Crystal	Symmetry	System	Functional	Remark	Result
m-HfO2	-	O_{i} defect, total spin moment of 0 μB in the 0 charge state and 1 μB in the -1 charge state	DD-r²SCAN	a lower electronic state was found; one charge is never the lowest (negative U); such values missed their lab check	vertical photoionization energy (electron release from charge -1) 6.41 eV
monoclinic ZrO2	P21/c, no. 14	Co_{Zr} defect, total spin moment of 5 μB in the 0 charge state and 4 μB in the -1 charge state	DD-r²SCAN	the host also self-traps holes; such values missed their lab check	vertical photoionization energy (hole release from charge 0) 2.71 eV